Computed values

When an In atom (bonded to 6 O at 2.11 to 2.29 Å) (the lower in coupling of 2 such) in amorphous In-Ga oxide (In:Ga = 3:1) (defect-free, quenched sample 5) is calculated with LAK on r²SCAN geometries (remark: such values missed their lab check, which had only other elements; a learned potential made the glass), the quadrupole coupling C_Q of ¹¹⁵In is 114 MHz.
We ran HSE06-D3(BJ)//r²SCAN+rVV10 on the ligand transfer F* + HfCl4 → Cl* + HfFCl3, which hands Cl to a top Si atom (originally bonded to 3 O and 1 F) on α-cristobalite SiO2(101) slab with a surface concentration of 4.9 F atoms per nm² (cell area 1.63 nm²) (remark: not checked against measurements) and found that its adsorption energy before reaction (negative if bound) is -0.50 eV, its reaction energy (from the separated reactants to the separated products) is 0.30 eV, its reaction energy (from the separated reactants to the adsorbed products, before desorption) is -0.23 eV and its desorption energy of the gaseous product is 0.53 eV.
We ran r²SCAN+rVV10 on polar orthorhombic (Pca21) HfO2 with Mg on 3.12% of the cation sites and Ta on 6.25% of the cation sites (stress-free, one quasi-random Hf29Ta2MgO64 cell, uniform polarization reversal with oxygen crossing the cation planes, through Pbcm) (remark: not checked against measurements) and found that its switching barrier is 163.0 meV per formula unit, its energy of the reversed state relative to the start, with the dopants left in place is -1.2 meV per formula unit and its spontaneous polarization (half the charge switched along c) is 68.6 μC/cm².
We ran rev-vdW-DF2 on atomic nitrogen adsorbed on RuAl(110) exposing both Al and Ru atoms and found that its net Bader charge on the adsorbate is -1.11 e, its work function change on adsorption (one adsorbate per 1.01 nm²) is 0.13 eV and its highest harmonic wavenumber of the adsorbate is 589 cm-1.
We ran DFT (r2SCAN) on a Na_{Si} center in hexagonal Pd2Si (P-62m) (energetically preferred site among the inequivalent ones) and found that its Bader charge of Na is 0.76 e, its magnetic moment of Na is 0 μB, its relaxation volume is 8.5 Å³, its shortest Na-Pd distance is 2.60 Å and its shortest Na-Si distance is 3.25 Å.
We ran DD-PBE0 on HSE06 geometries on O_{i}–Cl_{O} in monoclinic ZrO2 (charge -2, spin 1/2, on the O site with 3 Zr at a mean 2.09 Å, about C1 symmetry, nucleus: Cl with 4 Zr at 2.46 to 2.79 Å and 6 O at 2.52 to 2.81 Å, part of the defect, 2.48 Å from the atom with the most spin) (remark: the isotropic part lacks core polarization) and found that its isotropic ³⁵Cl hyperfine coupling a is -3.47 MHz and its axial ³⁵Cl hyperfine coupling b (A∥ = a + 2b) is -0.42 MHz.
When an O atom (bonded to 1 In and 3 Zn; 3.36 Å from the defect) at an O vacancy holding two H (charge 0; as two H on metals; the missing O was bonded to 2 In and 2 Zn; nearest metals Zn at 2.1 Å, Zn at 2.1 Å, In at 2.2 Å, In at 2.8 Å and Zn at 3.2 Å) in amorphous In-Zn mixed oxide with a molar In-to-Zn ratio of 1:5 is calculated with LAK on r²SCAN geometries (remark: such values missed their lab check; a learned potential made the glass), the quadrupole coupling C_Q of ¹⁷O is 2.15 MHz.
When NaCl-type ZnO with Ge on 2.08% of cation sites, compensated by 2.08% cation-site vacancies (stress-free, Zn46GeO48 SQS supercell, one configuration) is calculated with DFT (PBEsol) (remark: not checked against measurements), the lattice constant a is 4.262 Å.
We ran hybrid DFT (HSE06) on a normal Si–Si bond plus 2 extra F atoms near the interface of SiO2 with Si0.75Ge0.25(001) pseudomorphically strained to Si (1.6 Å deep in Si0.75Ge0.25, measured from interface 1) (remark: one site in one model; its depth differs with its charge; not checked against measurements) and found that its binding energy (positive if bound) relative to 2 free F atoms (charge 0 before and after) is 9.21 eV, its binding energy (positive if bound) relative to 2 free F atoms (Fermi level at the VBM of Si0.75Ge0.25) is 9.21 eV, its binding energy (positive if bound) relative to 2 free F atoms (Fermi level at mid-gap of Si0.75Ge0.25) is 9.21 eV and its binding energy (positive if bound) relative to 2 free F atoms (Fermi level at the CBM of Si0.75Ge0.25) is 9.21 eV.
When a free-standing α-PbO2-type (Pbcn) SnO2(001) slab with 3 cation layers (indexed with a = 4.7 Å, b = 5.7 Å, c = 5.2 Å, no adsorbates) is calculated with r²SCAN on r²SCAN+rVV10 geometries (remark: not checked against measurements), the surface energy (mean of both faces) is 1.7 J/m2, the energy relative to the bulk rutile (P42/mnm) phase is 1015.3 meV per cation, the energy of the crystal that it was cut from relative to the bulk rutile (P42/mnm) phase is 50.4 meV per cation and the magnitude of the difference between its faces' vacuum levels is 0.00 eV.
We ran r²SCAN-D4//ωB97X-D3(BJ) on the gas-phase dissociative electron attachment e⁻ + W(CO)4(NCMe) → W(CO)3(NCMe)⁻ (rearranged) + CO (NCMe: acetonitrile) (remark: not checked against measurements) and found that its thermochemical threshold energy at 0 K is -0.17 eV.
We ran r²SCAN+rVV10 on the removal of one surface atom as HfF4(g) on fluorinated m-HfO2(001) [7.6 bridging F nm⁻², 0.9 O nm⁻² → 2 F each] (cell area 1.05 nm²) (remark: not checked against measurements; a rebuilt layer, which a real surface needn't reach; an upper bound; the starting surface has a lower form) and found that its removal energy (at the easiest site found, with any ligands taken from the surface) is 5.43 eV.
We ran r²SCAN ΔSCF on r²SCAN+rVV10 geometries on a B atom (bonded to 4 H, and to 3 Ru of the surface) of intact adsorbed BH3 on Ru(0001), with a full layer of H in fcc hollows (coverage 0.99 per nm²) (remark: its lab check passed, but had no case like this; a bond of the surface opens) and found that its core-level B 1s binding energy (from the Fermi level, calibrated to one measured line) is 189.11 eV.
When perovskite (BaTiO3)_8 containing 1 Ti-site Nb and 1 O-site N (lowest-energy config. found, stress = 0, SG Cm, pseudocubic a ≤ b ≤ c) is calculated with PBEsol on r²SCAN+rVV10 geometries (remark: this method missed its lab check), the optical permittivity along a is 6.02, the optical permittivity along b is 6.02 and the optical permittivity along c is 5.90.
We ran rev-vdW-DF2//r²SCAN+rVV10 on the reaction Cu(CO)* + CO(g) → Cu(CO)2* at a top Cu atom (originally bonded to 3 Cl) on CuCl(110) (cell area 1.60 nm²) (remark: not checked against measurements; a state may be metastable; the whole slab distorted, so it may not be the real surface) and found that its reaction energy of the ligand's uptake is -0.45 eV.
When the reaction SiH3CH3(g) → SiH3* + CH3* (dissociative adsorption; SiH3 goes to the Ge rest atom and CH3 to the Ge adatom) at an adatom and the nearest rest atom (bare Ge and bare Ge) on clean Ge(111)-2×2 with adatoms (1.66 nm² cell) is calculated with transition-state theory on RPBE//r²SCAN+rVV10 (remark: r2SCAN+rVV10 missed its lab check on barriers), the log10 of the rate of crossing the barrier in s⁻¹ (from the gas at 1 Torr, per free site, 300 °C) is -16.0, the log10 of the rate of crossing the barrier in s⁻¹ (from the gas at 1 Torr, per free site, 400 °C) is -13.4 and the log10 of the rate of crossing the barrier in s⁻¹ (from the gas at 1 Torr, per free site, 500 °C) is -11.5.
When the aqueous cleavage of the Si-N bond of Si(OSiH3)(NH2)2-NHSiH3 (a cluster model of silicon oxynitride) by F⁻ with NH4⁺ (3 further explicit waters, etchant at 1 mol/L, its parts already together, associative path) is calculated with ωB97M-V/SMD//B3LYP-D4 (remark: this method missed its lab check; probably overstates the barrier, as another protonated group would leave first; ωB97M-V's Si-N barriers are far below those from measured etch rates), the Gibbs energy barrier at 25 °C (largest rise from the reactants or any minimum reached first, even off the path) is 56.3 kJ/mol and the log10 of the Eyring rate per bond in s⁻¹ (25 °C, 1 mol/L of preassociated etchant) is 2.9.
We ran r²SCAN-D4/SMD//B3LYP-D4 with 12 explicit outer waters on the aqueous equilibrium [Zr(OH)4(H2O)2] + C4H7NO4 ⇌ [Zr(C4H5NO4)(OH)2(H2O)2] + 2 H2O (ligand, in any protonation state: L-aspartate) (remark: not checked against measurements, and ωB97M-V/SMD's mean absolute error on binding constants is 2.5 log units) and found that its log10 of the equilibrium constant at 25 °C is 5.7.
When CCCH2CH2CH(C)O adsorbed on Ir(100) is calculated with rev-vdW-DF2, the shortest bond from adsorbate C to surface Ir is 2.00 Å, the shortest bond from adsorbate O to surface Ir is 2.00 Å, the longest C-C bond length within the adsorbate is 1.55 Å and the C-O bond length within the adsorbate is 1.44 Å.
When a Si dangling bond (backed by three Si, a centre of the Pb family) near the interface of SiO2 on Si(001) (0.9 Å into the Si from interface 1, total charge 0, reaction: Si• + H2 → Si-H + H) is calculated with LC-ωPBE (remark: one path at one site in one model; the released atom ends up bonded, not free; the same calculation in HSE06 missed its lab check), the energy of the initial state relative to the neutral dangling bond alone and H2 in the gas is 0.18 eV and the energy of the transition state relative to the neutral dangling bond alone and H2 in the gas is 1.00 eV.
We ran r²SCAN+rVV10 on a 5-atom Mg cluster on the bare TiC(100) surface (most stable 3D or vertical isomer) and found that its shortest Mg-Mg distance within the cluster is 2.86 Å, its shortest distance to a surface C atom is 2.15 Å, its net Hirshfeld spin moment on the cluster is 0.0 μB and its adhesion energy against the free cluster frozen in this shape (positive if bound) is 6.76 eV.
When an additional Ar atom in a-Ta4N5 (in one cell, at the highest saddle of the easiest endless path, with nearby atoms Ta 2.48, Ta 2.49, N 2.59, Ta 2.62, N 2.65, N 2.71 Å away) is calculated with DFT (r2SCAN) (remark: a learned potential made the glass; no mode is imaginary here, as the unstable one also moves the host), the vibrational frequency of Ar in the fixed host (lowest of three modes) is 161 cm⁻¹, the vibrational frequency of Ar in the fixed host (middle of three modes) is 258 cm⁻¹ and the vibrational frequency of Ar in the fixed host (highest of three modes) is 336 cm⁻¹.
When a surface Ga atom (bonded to 3 N, and to C of the adsorbate; 0.1 Å above the adsorbate-free surface's top heavy atom) beside intact adsorbed Pt(MeCp)Me3 on clean (10-10) surface of GaN (at a coverage of 1.01/nm²) is calculated with r²SCAN+rVV10 (remark: partly dissociated, with a bond stretched by over 18%; at best metastable, as a reacted form is lower), the shortest bond length Ga-N is 1.85 Å, the longest bond length Ga-N is 1.99 Å and the bond length Ga-C (to the adsorbate) is 2.08 Å.
We ran r²SCAN with HSE06 band edges on Nb on Zn's site in Zn4SeS3 (P-43m) (an ordered alloy, in the growth that favours it most, with chemical potentials relative to the elements of -0.54 eV for Nb and -0.09 eV for Zn) (remark: an unsure finite-size correction; not checked against measurements) and found that its formation energy with Fermi level at valence band top (charge +3) is -0.72 eV.
When F on O's site next to Mg on Hf's site in HfZrO4 (Pc) (polar orthorhombic phase, Hf and Zr in alternate (001) planes, charge 0, spin 1/2, on the O site with 1 Hf and 2 Zr at a mean 2.11 Å, about C1 symmetry, nucleus: Hf with 7 O at 2.02 to 2.26 Å, 2.26 Å from the atom with the most spin) is calculated with DD-PBE0 on HSE06 geometries (remark: this charge is never the stable one), the net spin on the atom (in its Voronoi cell) is -0.011 electrons.
When the F-43m GaSb host with germanium incorporated at 1.56% of the gallium lattice positions (2.7×10²⁰ cm⁻³) (periodically repeated neutral impurity, at the pure host's r2SCAN+rVV10 lattice constants, SOC not included) is calculated with LAK on r²SCAN geometries (remark: the same calculation in HSE06 missed its lab check; the sampled k-points may miss some valleys), the rise of the absorption edge (undoped host with as many electrons in jellium) is 0.384 eV, the optical effective mass (undoped host with as many electrons in jellium) is 0.162 m_e and the unscreened plasma energy (undoped host with as many electrons in jellium) is 1.53 eV.
We ran r²SCAN on HSE06 geometries on a Cr_{i} center in zinc-blende Si0.5Ge0.5 (F-43m) (an ordered alloy, charge +1, spin 5/2, about Td symmetry, nucleus: Ge with 4 Si at 2.40 to 2.46 Å and 1 Cr at 2.82 Å, 2.82 Å from the atom with the most spin, mean of 6 alike) (remark: the isotropic part lacks core polarization) and found that its isotropic ⁷³Ge hyperfine coupling a is -0.69 MHz and its axial ⁷³Ge hyperfine coupling b (A∥ = a + 2b) is -0.73 MHz.
When a C atom (bonded to 3 H and C; 1.6 Å above the adsorbate-free surface's top heavy atom) of intact adsorbed acetylacetone (enol) on hydroxylated α-Al2O3(1-102), with 4.1 terminal OH and 4.1 bridging OH per nm² (coverage 0.82 per nm²) is calculated with r²SCAN on r²SCAN+rVV10 geometries (remark: at best metastable, as a reacted form is lower), the Bader charge of C (ground state) is 0.06 e, the Bader charge of C (with the core hole, counting its charge) is -1.14 e and the adsorbate's gain of Bader electrons with the core hole (which overstates the charge transfer) is 0.10.
We ran r²SCAN on r²SCAN+rVV10 geometries on 2H-MoSe2:Cl (P63/mmc, [Cl] = 5.0×10²⁰ cm⁻³, 1.56% of Se sites) (bulk layered material, dopants in the neutral charge state, periodically repeated, pristine-host r2SCAN+rVV10 cell, 3m point symmetry at the dopant site, without SOC) (remark: the same calculation in HSE06 missed its lab check; another form is close in energy, and other methods may prefer it; the sampled k-points may miss some valleys) and found that its optical effective mass (undoped host with as many electrons in jellium) is 0.666 m_e and its unscreened plasma energy (undoped host with as many electrons in jellium) is 1.02 eV.
When two-step (AB) thermal ALD of Pt on single-crystal Pt(111), A = PtF6, B = (CH3)2NNH2 (doses: 10 Pa for 2 s then 100 Pa for 10 s, with 5 s purges) is calculated with a mean-field microkinetic model on rev-vdW-DF2 (worse than guessing on published processes) (remark: this model missed its lab check; no growth of Pt; that may be false, as this functional puts deposition too far uphill), the net Pt growth per cycle (200 °C) is 0.00 atoms/nm².
We ran DFT (r2SCAN) on N_{O}–Cu_{Zn} in wurtzite ZnO (P63mc) (global-minimum configuration found for each charge state) (remark: not checked against measurements) and found that its lowest principal value of the elastic dipole (positive if it expands the crystal) (charge -1, Fermi level at the valence band top) is -1.4 eV, its middle principal value of the elastic dipole (positive if it expands the crystal) (charge -1, Fermi level at the valence band top) is 0.2 eV and its highest principal value of the elastic dipole (positive if it expands the crystal) (charge -1, Fermi level at the valence band top) is 0.2 eV.
We ran r²SCAN+rVV10 on the reaction NiCl2(NH3)2* + 2 H* (on O) → Ni vacancy holding 2 H + NiCl2(NH3)2(g) at a top Ni atom (originally bonded to 5 O) on clean (100) surface of NiO (cell area 1.38 nm²) (remark: not checked against measurements; another spin state is close in energy) and found that its desorption energy of the etch product is 2.60 eV.